First-principles data

A neutral lanthanum monovacancy (VLa) in cubic Laves phase lanthanum dialuminide (Fd-3m) (24-atom host supercell, Al-rich regime) was studied in BEEF-vdW, where its formation energy E_f equals 0.58 eV.
CaTi2WO8 (C2/m) was studied in r²SCAN (remark: doubtful), where its effective mass of electrons equals 1.33 m₀.
A (010)-cut slab of IrGa2O6 (approximately 10 Å thick, indexed in the ordered unit cell, with S on the outermost O sites) was studied in HSE06 (remark: doubtful), where its VBM depth below vacuum equals 6.67 eV.
Within PET-OMat-S (machine-learned potential), a neutral indium antisite on the gallium site (InGa) in In2Ga2S3Se3 (C2) (pure-element reservoirs, 30-atom supercell) is found to have a formation energy E_f of -0.14 eV.
Within HSE06, Mg8Au3Sn2(110) surface (Cmmm) (7.6-Å-thick slab) (remark: doubtful: it includes the strain energy of another functional's geometry) is found to have a γ_surf of 0.63 J/m2.
A neutral nickel antisite on the silicon site (NiSi) (next to 8 Co and 2 Ni) in Co3NiSi2 (Pmn21) (24-site supercell) was studied in HSE06, where its near-Fermi-level density of states (DOS, window half-width ≈ 0.4 eV) equals 0.215 states/eV per atom, its spin polarization ratio near the Fermi energy equals 6.76 %, its net μ_spin per cell equals 17.82 μ_B and its maximum local spin moment equals 1.784 μ_B.
Within r2SCAN-L, Hf4N (Cmmm) is found to have a near-Fermi-level density of states (DOS, window half-width ≈ 0.4 eV) of 0.563 states/eV per atom.
Within r²SCAN, a fluorine-on-oxygen substitution (FO) (next to 3 Ir) in TiIr3O8 (R-3) (1/16 substitution) is found to have a near-Fermi-level density of states (DOS, window half-width ≈ 0.4 eV) of 0.466 states/eV per atom.
Within HSE06, the (10-10) surface of Sr2Ag3In6 (P-62m) (21.9 Å film) is found to have a calculated energy band gap of 0.00 eV.
Within r²SCAN, a (100) film of SrPdZnSn2 (about 9 Å thick (on the ordered crystal's own axes)) is found to have a calculated energy band gap of 0.00 eV.
Within HSE03, a (11-20) film of PdNi (about 8 Å thick, with Pt for the outermost Pd) is found to have a magnetic moment of 0.69 μB/atom.
The (110) surface of GdPtSi (I41md) (5.8 Å film) was studied in r²SCAN, where its WF equals 3.79 eV.
Within r²SCAN, Ba2AuSi(11-20) surface (R3m) (4.4-Å-thick slab) is found to have a γ_surf of 0.54 J/m2.
GdNiPd3In (R3m) was studied in SevenNet-0 (machine-learned potential), where its Debye temperature from elastic constants equals 218.7 K.
Pd4Ag3Te (I4/mmm) was studied in HSE06, where its near-Fermi-level density of states (DOS, window half-width ≈ 0.4 eV) equals 0.340 states/eV per atom.
Within vdW-DF-cx, a neutral Se-on-S antisite (site 3 of 3) in WMo3S3Se5 (P1) (24-atom cell, from the pure elements) (remark: doubtful: it includes the strain energy of another functional's geometry) is found to have a formation energy E_f of 0.80 eV.
ScZrTi2P2 (I4mm) was studied in GGA-PBEsol, where its bulk elastic modulus equals 143 GPa.
Within LDA, Ti6MoW3Rh2 (I4mm) (remark: doubtful: it includes the strain energy of another functional's geometry) is found to have an alloy formation enthalpy from the P4/mmm parent compounds Ti3Mo2Rh and Ti3W2Rh of 1.216 meV/atom.
MgPb2SnSe4 (P-1) was studied in HSE06, where its calculated largest gap near EF equals 0.734 eV and its calculated energy separation between the highest filled and lowest empty states equals 0.734 eV.
The (10-11) surface of CaMg3 (P63/mmc) (7.9 Å film) was studied in MS-PBEl (remark: doubtful: it includes the strain energy of another functional's geometry), where its γ_surf equals 0.62 J/m2.
K5AuI4 (I4/mmm) was studied in GGA-PBEsol, where its calculated energy band gap equals 3.04 eV.
Within r²SCAN, Sr3NBi (P63/mmc) is found to have an average volume per atom of 29.7 Å³/atom.
MgPt2Al(110) surface (P4/mmm) (8.2-Å-thick slab) was studied in GGA-PBEsol, where its γ_surf equals 1.63 J/m2.
Within HSE06, a neutral sulfur monovacancy (VS) (site 2 of 4) in Mg3Zn3S4Se2 (Cm) (pure-element reservoirs, 36-atom supercell) is found to have a formation energy E_f of 4.33 eV.
Within LDA, FeCo4 (P-6m2) (remark: doubtful) is found to have a near-Fermi-level density of states (DOS, window half-width ≈ 0.4 eV) of 1.498 states/eV per atom, a spin polarization ratio near the Fermi energy of -6.58 % and a maximum local spin moment of 1.503 μ_B.
Within DD-r2SCANH, a nitrogen-on-oxygen substitution (NO) (site 3 of 3) in SiO2 (silica) (Ama2) (1/24 substitution) (remark: doubtful) is found to have a calculated largest gap near EF of 6.859 eV. When undoped SiO2 (phase not stated) is measured, the band gap is 9.0 eV (300 K).
An antimony-on-sulfur substitution (Sb_S) (site 4 of 4) in VSn3S4Te4 (P3m1) (1/12 substitution) was studied in optB86b-vdW (remark: doubtful: the cells may differ in a second way, such as a distortion that only some of them made, so their differences needn't come from the stated change), where its near-Fermi-level density of states (DOS, window half-width ≈ 0.4 eV) equals 0.640 states/eV per atom, its spin polarization ratio near the Fermi energy equals 20.45 %, its net μ_spin per cell equals 3.65 μ_B and its maximum local spin moment equals 1.356 μ_B.
A neutral gallium antisite on the yttrium site (GaY) in YScGa (P4/nmm) (24-site supercell) was studied in r²SCAN, where its mean outward displacement of first-shell atoms from the defect site equals -0.026 Å and its greatest distance moved by any host atom equals 0.192 Å.
An arsenic-on-sulfur substitution (AsS) (next to 3 Mo) in TaMoSSe3 (P3m1) (1/6 substitution) was studied in r2SCAN+D3(BJ), where its a-axis lattice constant equals 3.356 Å, its cell parameter along the c axis equals 25.43 Å, its average distance from the dopant site to its 3 nearest neighbors equals 2.534 Å and its atomic volume change ΔΩ/Ω0 equals 0.222 %.
Within r²SCAN, PtNi2Cu3(11-20) surface (P3m1) (6.5-Å-thick slab) is found to have a magnetic moment of 0.32 μB/atom.
A germanium-on-antimony substitution (GeSb) in K2Li4AsSb (Pmm2) (1/4 substitution) was studied in HSE06, where its calculated energy separation between the highest filled and lowest empty states equals 0.586 eV, its net μ_spin per cell equals 0.999 μ_B and its maximum local spin moment equals 0.256 μ_B.
Within r²SCAN, Ir2Zn2B (P4/mbm) is found to have a near-Fermi-level density of states (DOS, window half-width ≈ 0.2 eV) of 0.378 states/eV per atom.